Calculated properties

Task: estimate the r²SCAN result for monoclinic ordered Sc0.75Al0.25N in P21/m, no. 11.
Answer: volume per atom 10.7 Å³ per atom

Task: estimate the PBE result for Al2B3N5 in Cm (-1.5% biaxial strain in the (001) plane).
Answer: calculated band gap E_g 2.45 eV